First-principles data

GFN1-xTB (tight binding) run on MoNbS3Se [P3m1, #156], (10-10)-plane biaxial strain: +1.2% finished: density of states N(E) averaged over approximately EF ± 0.2 eV = 0.784 states/eV per atom, strain energy = 1.750 meV atom⁻¹, avg. in-plane stress (+ = tension) = 1.289 GPa
r²SCAN run on CdMn2Sb [P-6m2, #187] finished: density of states N(E) averaged over approximately EF ± 0.2 eV = 0.687 states/eV per atom, avg. Fermi velocity vF = 3.488 10⁵ m/s, spin polarization P close to the Fermi level = -52.67 %, maximum site-projected spin moment = 3.919 μ_B
rSCAN run on NaCl-type LuS finished: density of states N(E) averaged over approximately EF ± 0.2 eV = 0.407 states/eV per atom, avg. Fermi velocity vF = 9.603 10⁵ m/s
RPBE run on CoMnNiPd [Pmm2, #25], (001)-plane biaxial strain: +4.5% finished: density of states N(E) averaged over approximately EF ± 0.2 eV = 0.785 states/eV per atom, avg. Fermi velocity vF = 3.043 10⁵ m/s, spin polarization P close to the Fermi level = -51.37 %, maximum site-projected spin moment = 3.422 μ_B
revPBE run on HfPtSi2 [Pmma, #51] finished: density of states N(E) averaged over approximately EF ± 0.2 eV = 0.472 states/eV per atom
GGA-PBE run on Se2V, sheet, under an in-plane biaxial strain of +2.4% (remark: not the ground state; doubtful) finished: density of states N(E) averaged over approximately EF ± 0.2 eV = 0.492 states/eV per atom
GGA-PBEsol run on FeSb2 [I4/mcm, #140], +1% strain along the [001] axis, no transverse cell relaxation finished: density of states N(E) averaged over approximately EF ± 0.2 eV = 0.849 states/eV per atom, maximum site-projected spin moment = 1.532 μ_B, strain energy = 1.030 meV atom⁻¹, uniaxial stress (+ tensile, − compressive) = 1.680 GPa
GGA-PBEsol run on Al2AuInP4 [Pmm2, #25] finished: density of states N(E) averaged over approximately EF ± 0.2 eV = 0.347 states/eV per atom
GGA-PBEsol run on L10 NiFe [P4/mmm] finished: density of states N(E) averaged over approximately EF ± 0.2 eV = 0.645 states/eV per atom, avg. Fermi velocity vF = 4.502 10⁵ m/s, spin polarization P close to the Fermi level = -47.13 %, maximum site-projected spin moment = 2.641 μ_B [experiment: Fe0.5Ni0.5 (alloy, Fm-3m): ordered moment 2.54 μB (single crystal, for Fe, 300 K, disordered, neutron scattering)]
DFT-LDA run on Pb2CuO2Cl2 [I4/mmm] finished: density of states N(E) averaged over approximately EF ± 0.2 eV = 0.158 states/eV per atom
PBE+D3(BJ) run on AgAlOSe [Pmm2, #25] finished: density of states N(E) averaged over approximately EF ± 0.2 eV = 0.128 states/eV per atom
DFT-LDA run on EuAgBi [P63/mmc] (remark: doubtful) finished: density of states N(E) averaged over approximately EF ± 0.2 eV = 0.482 states/eV per atom, spin polarization P close to the Fermi level = 80.02 %